Calculated properties

Formula & Space group & Case & Functional & Remark & Result \\
\hline
β-copper(II) pyrovanadate & - & interchange of one Cu atom and one V atom, charge: 0 & r²SCAN & - & energy to exchange two nearby atoms 2.78 eV \\
LiPu3Br8 & R-3m & - & r2SCAN+rVV10 & - & net magnetic moment 1.42 μB per atom \\
O3-nickel dioxide & - & (0001) face, top layer O, then Ni & r2SCAN+U+rVV10 & - & theoretical gap at face 1.56 eV \\
wurtzite BeO & P63mc & B on Be's site next to F on O's site & r²SCAN & B_Be–F_O can rearrange into a lower defect & lowest energy found relative to the nearest pair (charge +2, 2.72 Å apart) -0.27 eV; lowest energy found relative to the nearest pair (charge +2, 3.15 Å apart) -0.36 eV; lowest energy found relative to the nearest pair (charge +2, 3.16 Å apart) -0.35 eV; lowest energy found relative to the nearest pair (charge +2, 3.83 Å apart) -0.45 eV \\
tetragonal ordered BeTe0.75Se0.25 & P-4m2 & N dopant on a Se site (N(Se)) & HSE06 & - & transition level above valence band (0/-1) 0.10 eV; transition level below conduction band (0/-1) 2.53 eV \\
table salt & - & Cl vacancy migration, +1 charge state & CCSD(T) embedded in RPA+ & - & migration barrier (one hop, over the shortest distance, 3.97 Å) 0.81 eV \\
W(Te0.9335S0.0665)2 & P6_3/mmc & randomly mixed alloy & r2SCAN+rVV10 & - & mixing energy 8.6 meV/atom; interaction parameter 0.207 eV per shared site; density 9.33 g/cm³; volume above Vegard's law 0.7 % \\
Ti2Ga0.75Ge0.25C & P63/mmc & random alloy & r²SCAN & - & mean nearest neighbour distances (Ti–Ga) 2.80 Å; mean nearest neighbour distances (Ti–Ge) 2.79 Å; mean nearest neighbour distances (Ga–Ga) 3.06 Å; mean nearest neighbour distances (Ga–Ge) 3.09 Å; mean nearest neighbour distances (Ge–Ge) 3.15 Å \\
alpha-dibismuth trimolybdenum dodecaoxide & - & antisite Mo on the Bi sublattice (Mo(Bi)), crystallographic site 4e at (0.09, 0.13, 0.42), synthesis conditions most favoring the defect & r2SCAN with HSE06 band edges & further charges may be stable & formation energy with Fermi level at valence band top (charge +3) -3.74 eV; formation energy with Fermi level at valence band top (charge +2) -1.76 eV; formation energy with Fermi level at valence band top (charge +1) 0.49 eV; formation energy with Fermi level at valence band top (charge 0) 3.27 eV; formation energy with Fermi level at valence band top (charge -1) 6.03 eV; formation energy with Fermi level at valence band top (charge -2) 9.50 eV \\
4H-zinc sulphide & - & (21-30) face, top layer a half-occupied layer of Zn2S2, then ZnS & r²SCAN & - & outer atoms move out from slab middle (Zn) -0.26 Å; outer atoms move out from slab middle (S) 0.17 Å \\
tetragonal Sc4Ni3Zn intermetallic & P4/mmm & (101) face, top layer a half-occupied layer of NiZn, then 2 Sc & r²SCAN & - & outer atoms move out from slab middle (Zn) -0.15 Å; outer atoms move out from slab middle (Ni) -0.59 Å \\
zinc-blende InP & F-43m & O on P's site next to Sn on In's site & HSE06 & shallow levels aren't counted & highest stable charge 2 e; lowest stable charge 0 e \\